Calculated properties

crystal & system & theory & remark & ionisation energy [eV] \\
\hline
SnHgSe2 & sheet & HSE06@PBE & doubtful & 6.0 \\
TNSe & sheet, +4.5% equibiaxial in-plane strain & DFT (PBE) & - & 5.1 \\
InS & sheet & DFT (PBEsol) & - & 6.4 \\
ordered CrI0.5Br2.5 & sheet, +2% equibiaxial in-plane strain & r2SCAN+rVV10 & doubtful & 6.8 \\
Bi3InSe3Te3 & sheet & r2SCAN meta-GGA & doubtful & 5.9 \\
ordered GaSe0.75S0.25 & sheet & DFT (PBE) & doubtful & 5.9 \\
ordered Mo0.5W0.5Se2 & sheet & WC & - & 5.1 \\
Sn3S2Se4 & sheet & PW91 & doubtful & 6.3 \\